DFT results

crystal; system; method; energy for Ga-site substitution in the GaAs interior with respect to the main interfacial site [eV]; relative energy when substituting for Ga in the 8th GaAs atomic layer (main interface site = 0) [eV]; energy on the Ga site in the fourth atomic layer of GaAs relative to the main interface site [eV]; energy at the Ga site in the second atomic layer of GaAs relative to the main interface site [eV]; ΔE vs. main interface site (Ga site, In0.5Ga0.5P atomic layer 1) [eV]; ΔE vs. main interface site (In site, In0.5Ga0.5P atomic layer 1) [eV]
Si substituting for Ga or In at the In0.5Ga0.5P/GaAs(001) interface; 1.56×10¹⁴/cm²; r²SCAN; 0.14; 0.13; 0.16; 0.14; 0.11; 0.00